Calculated properties

At the r2SCAN meta-GGA level, the Tm-Au compound TmAu2 in #139 shows an elastic constant C11 of 150 GPa, an elastic constant C12 of 99.5 GPa, an elastic constant C13 of 86.2 GPa, an elastic constant C33 of 228 GPa, an elastic constant C44 of 40.9 GPa and an elastic constant C66 of 80.1 GPa.

At the r2SCAN+rVV10 level, hydrazine bisborane in #7 shows an elastic constant C46 of -4.0 GPa.

At the r2SCAN meta-GGA level, ZnIn5Ga4 in C2/m (remark: elastically unstable) shows an elastic constant C46 of 0.9 GPa.

According to r2SCAN meta-GGA, the Nb-Ru-Rh-Au compound NbRuRhAu in #47 has an elastic constant C11 of 357 GPa, an elastic constant C12 of 213 GPa, an elastic constant C13 of 184 GPa, an elastic constant C22 of 367 GPa, an elastic constant C23 of 183 GPa and an elastic constant C33 of 356 GPa.

At the r2SCAN+rVV10 level, YPSe2S2 in #2 shows an elastic constant C44 of 7.5 GPa, an elastic constant C55 of 11.2 GPa, an elastic constant C66 of 14.9 GPa, an elastic constant C14 of 3.3 GPa, an elastic constant C15 of -4.9 GPa and an elastic constant C16 of -11.9 GPa.

According to r2SCAN meta-GGA, ZnSc5S8 (zinc scandium sulfide) in #216 has an elastic constant C11 of 105 GPa, an elastic constant C12 of 68.5 GPa and an elastic constant C44 of 35.1 GPa.

According to r2SCAN+rVV10, CaMg2Bi2 in P-3m1 has an elastic constant C11 of 78.5 GPa, an elastic constant C12 of 26.6 GPa, an elastic constant C13 of 20.6 GPa, an elastic constant C33 of 69.7 GPa, an elastic constant C44 of 28.3 GPa and an elastic constant C14 of 3.9 GPa.

According to r2SCAN meta-GGA, Ga2Al3O8 in C2/m has an elastic constant C44 of 108 GPa, an elastic constant C55 of 80.0 GPa, an elastic constant C66 of 83.2 GPa, an elastic constant C15 of 26.0 GPa, an elastic constant C25 of -25.4 GPa and an elastic constant C35 of -37.0 GPa.

At the r2SCAN meta-GGA level, Sc2Ni3P4 (scandium nickel phosphide) in #115 shows an elastic constant C11 of 258 GPa, an elastic constant C12 of 81.5 GPa, an elastic constant C13 of 109 GPa, an elastic constant C33 of 266 GPa, an elastic constant C44 of 101 GPa and an elastic constant C66 of 64.9 GPa.

At the r2SCAN meta-GGA level, RbBe2P3O10 in #15 shows an elastic constant C11 of 111 GPa, an elastic constant C12 of 43.4 GPa, an elastic constant C13 of 15.0 GPa, an elastic constant C22 of 85.4 GPa, an elastic constant C23 of 15.1 GPa and an elastic constant C33 of 67.1 GPa.

At the r2SCAN meta-GGA level, Ho3ScO6 (holmium scandium oxide) in #148 shows an elastic constant C11 of 278 GPa, an elastic constant C12 of 102 GPa, an elastic constant C13 of 126 GPa, an elastic constant C33 of 218 GPa, an elastic constant C44 of 68.0 GPa and an elastic constant C14 of -3.6 GPa.

At the r2SCAN+rVV10 level, orthorhombic SiP2 in Pbam shows an elastic constant C11 of 29.2 GPa, an elastic constant C12 of 7.1 GPa, an elastic constant C13 of 15.4 GPa, an elastic constant C22 of 31.2 GPa, an elastic constant C23 of 8.1 GPa and an elastic constant C33 of 181 GPa.

At the r2SCAN meta-GGA level, Nb12SnSb3 (niobium tin antimonide) in #47 shows an elastic constant C44 of 62.4 GPa, an elastic constant C55 of 63.6 GPa and an elastic constant C66 of 63.0 GPa.

At the r2SCAN meta-GGA level, NaPuMo2O8 (sodium plutonium molybdenum oxide) in #82 shows an elastic constant C11 of 136 GPa, an elastic constant C12 of 60.0 GPa, an elastic constant C13 of 41.7 GPa, an elastic constant C33 of 118 GPa, an elastic constant C44 of 27.7 GPa and an elastic constant C66 of 45.0 GPa.

At the r2SCAN meta-GGA level, La6N5F in #12 shows an elastic constant C44 of 66.4 GPa, an elastic constant C55 of 67.5 GPa, an elastic constant C66 of 61.6 GPa, an elastic constant C15 of -7.2 GPa, an elastic constant C25 of 8.0 GPa and an elastic constant C35 of 0.5 GPa.

At the r2SCAN meta-GGA level, Zr2BBi in P63/mmc shows an elastic constant C11 of 180 GPa, an elastic constant C12 of 84.8 GPa, an elastic constant C13 of 74.6 GPa, an elastic constant C33 of 184 GPa and an elastic constant C44 of 70.1 GPa.

According to r2SCAN+U, NiScAlO4 (nickel scandium aluminum oxide) in #74 has an elastic constant C11 of 330 GPa, an elastic constant C12 of 123 GPa, an elastic constant C13 of 147 GPa, an elastic constant C22 of 356 GPa, an elastic constant C23 of 141 GPa and an elastic constant C33 of 302 GPa.

At the r2SCAN meta-GGA level, xenotime-type dysprosium arsenate shows an elastic constant C11 of 264 GPa, an elastic constant C12 of 43.4 GPa, an elastic constant C13 of 97.5 GPa, an elastic constant C33 of 336 GPa, an elastic constant C44 of 67.0 GPa and an elastic constant C66 of 20.4 GPa.

At the r2SCAN meta-GGA level, the Ti-Ag-Zn compound Ti5AgZn6 in #71 shows an elastic constant C11 of 155 GPa, an elastic constant C12 of 106 GPa, an elastic constant C13 of 80.4 GPa, an elastic constant C22 of 129 GPa, an elastic constant C23 of 98.2 GPa and an elastic constant C33 of 158 GPa.

At the r2SCAN meta-GGA level, the Y-Sc-Ni-Zn compound YScNi2Zn in #44 shows an elastic constant C11 of 165 GPa, an elastic constant C12 of 85.1 GPa, an elastic constant C13 of 76.4 GPa, an elastic constant C22 of 160 GPa, an elastic constant C23 of 63.9 GPa and an elastic constant C33 of 156 GPa.

At the r2SCAN meta-GGA level, Mg2ZnF6 (magnesium zinc fluoride) in #58 shows an elastic constant C11 of 70.5 GPa, an elastic constant C12 of 42.9 GPa, an elastic constant C13 of 55.3 GPa, an elastic constant C22 of 169 GPa, an elastic constant C23 of 54.5 GPa and an elastic constant C33 of 146 GPa.

According to r2SCAN meta-GGA, Hf4VZn3 in P4/mmm has an elastic constant C11 of 165 GPa, an elastic constant C12 of 109 GPa, an elastic constant C13 of 102 GPa, an elastic constant C33 of 168 GPa, an elastic constant C44 of 90.7 GPa and an elastic constant C66 of 82.2 GPa.

At the r2SCAN meta-GGA level, the La-Cr-Ga compound La2CrGa6 in #225 shows an elastic constant C11 of 159 GPa, an elastic constant C12 of 27.0 GPa and an elastic constant C44 of 31.4 GPa.

According to r2SCAN meta-GGA, monoclinic nickel diphosphide has an elastic constant C11 of 132 GPa, an elastic constant C12 of 62.5 GPa, an elastic constant C13 of 101 GPa, an elastic constant C22 of 370 GPa, an elastic constant C23 of 73.9 GPa and an elastic constant C33 of 265 GPa.

At the r2SCAN+rVV10 level, In2Se2S in #12 shows an elastic constant C44 of 16.7 GPa, an elastic constant C55 of 6.0 GPa, an elastic constant C66 of 12.5 GPa, an elastic constant C15 of -3.1 GPa, an elastic constant C25 of -0.1 GPa and an elastic constant C35 of -5.2 GPa.

At the r2SCAN+rVV10 level, La3BiO (lanthanum bismuth oxide) in #221 shows an elastic constant C11 of 120 GPa, an elastic constant C12 of 55.9 GPa and an elastic constant C44 of 27.0 GPa.

At the r2SCAN meta-GGA level, Nb3Cl7 in Cmce shows an elastic constant C44 of 17.2 GPa, an elastic constant C55 of 26.3 GPa and an elastic constant C66 of 14.1 GPa.

At the r2SCAN meta-GGA level, Cu2GeSe3 in Cc shows an elastic constant C11 of 118 GPa, an elastic constant C12 of 46.3 GPa, an elastic constant C13 of 39.9 GPa, an elastic constant C22 of 118 GPa, an elastic constant C23 of 41.3 GPa and an elastic constant C33 of 117 GPa.

At the r2SCAN meta-GGA level, Ba2YRhO6 (barium yttrium rhodium oxide) in #225 shows an elastic constant C11 of 287 GPa, an elastic constant C12 of 77.1 GPa and an elastic constant C44 of 63.3 GPa.

According to r2SCAN meta-GGA, the Sc-Pt-Ga compound ScPtGa2 in #63 has an elastic constant C44 of 72.4 GPa, an elastic constant C55 of 88.7 GPa and an elastic constant C66 of 45.4 GPa.

At the r2SCAN+rVV10 level, Y5As4Te in #71 shows an elastic constant C44 of 40.0 GPa, an elastic constant C55 of 84.3 GPa and an elastic constant C66 of 41.1 GPa.

According to r2SCAN+rVV10, Zn3Sb2(NH3)12S8·2NH3 in #2 has an elastic constant C44 of 6.5 GPa, an elastic constant C55 of 5.6 GPa, an elastic constant C66 of 8.5 GPa, an elastic constant C14 of 0.4 GPa, an elastic constant C15 of 2.1 GPa and an elastic constant C16 of -0.1 GPa.